First-principles data

We ran RPBE against the same mixture relaxed again on Ti5NbC4 (space group C2/m) (compare: mixture) and found that its RPBE energy relative to the mixture of competing phases is 51 meV/atom.